Pd3In (R-3m) by r2SCAN -> lattice constant a 5.655 Å, lattice constant c 6.928 Å, density 11.27 g/cm³, mean distance to the nearest neighbour 2.828 Å, mean distance from In to its 12 nearest neighbours 2.828 Å